First-principles data

Calculations on C-doped Σ11 (113)[11̄0] symmetric tilt grain boundary in fcc Au (0.71 nm² per solute atom) with RPBE (remark: only its sign in r2SCAN was checked against measurements) yield a change in ideal work of separation per segregant atom, Rice-Wang thermodynamic model, segregant remaining at its as-fractured site (negative if embrittling) of -0.56 eV.